Computed values

formula; space group; case; method; remark; result
gas-phase ion-pair formation e⁻ + AlH(iPr) → AlH⁻ + iPr⁺ + e⁻; -; -; ωB97M-V//ωB97X-D3(BJ); not checked against measurements; Eth (thermochemical, 0 K) 8.57 eV
rhodium silicide (Rh2Si); Pnma, orthorhombic; (011) face, outer planes as cut: Si2/Rh2/Rh2/Rh2 at depths of 0.0/0.1/1.1/1.4 Å, axes: 5.5 × 3.9 × 7.4 Å; r2SCAN+rVV10//rev-vdW-DF2; not checked against measurements; workfunction 4.8 eV
clean (111) surface of copper; -; "tricarbonyl(2,3-dimethylbutadiene)ruthenium adsorbed on a full inhibitor layer of aniline (bound by aniline → C6H6N* + ½ H2; 5.4 per nm²), 1.48 nm² periodic slab model"; r2SCAN+rVV10; not checked against measurements; molecular E_ads, negative for exothermic adsorption -0.48 eV
sinoite (disilicon dinitride oxide); -; Zn_Si, charge 0, spin 1, about C1 symmetry, nucleus: O with 2 Si at 1.61 to 1.64 Å, 2.66 Å from the atom with the most spin; r2SCAN on HSE06 geometries; in a test radical the isotropic part was over 25% off the all-electron value; "isotropic ¹⁷O hyperfine constant A_iso -4.69 MHz; ¹⁷O anisotropic HFCC A_aniso (A∥ = A_iso + 2A_aniso) -1.98 MHz"